DFT results

M11 run on MgPb₂SSe₂ (Imm2) finished: calculated minimum direct band gap = 5.942 eV